DFT results

r2SCAN meta-GGA gives SrLa3Rh4O12 [Pm] a Fermi-level DOS projected onto Sr 4d orbitals (per eV per Sr atom) of 0.038, a Fermi-level DOS projected onto La 5d orbitals (per eV per La atom) of 0.049, a Fermi-level DOS projected onto La 4f orbitals (per eV per La atom) of 0.016, a Fermi-level DOS projected onto Rh 4d orbitals (per eV per Rh atom) of 1.02 and a Fermi-level DOS projected onto O 2p orbitals (per eV per O atom) of 0.21.